First-principles data

formula; space group; system; method; mass-weighted atomic displacement between the relaxed -1 and -2 charge states [amu^½ Å]; maximum displacement of any atom between the q = -1 and q = -2 geometries [Å]
monoclinic HfO2; P21/c; C on O's site next to a vacancy of O, on the O site with 4 Hf neighbours at a mean 2.20 Å and the O site with 4 Hf neighbours at a mean 2.20 Å, net spin 1 μB at charge -1 and 0 μB at charge -2, in a metastable form at charge -1; r²SCAN; 2.69; 0.10